crystal & space group & method & calculated E$_g$ [eV] & measured \\
\hline
C$_5$H$_9$NO & No. 14 & HSE06 hybrid DFT & 6.03 & - \\
CeNiGe & P63/mmc & r2SCAN meta-GGA & 0.09 & - \\
C$_8$H$_8$O$_4$W & No. 41 & HSE06 hybrid DFT & 4.14 & - \\
Cl8 Li2 Mo1 Pb1 & No. 2 & HSE06 hybrid DFT & 1.50 & - \\
SrPt2In5 & Immm & r2SCAN meta-GGA & 0.00 & - \\
Ac1 F6 Rb2 & No. 71 & HSE06 hybrid DFT & 0.37 & - \\
CuAu-type NiPt & - & HSE06 hybrid DFT & 0.00 & Pt0.5Ni0.5 (alloy, disordered fcc, Fm-3m): band gap 0 eV (a metal, no gap) \\
Al1 Cd1 Cl6 Na1 & No. 149 & HSE06 hybrid DFT & 5.65 & - \\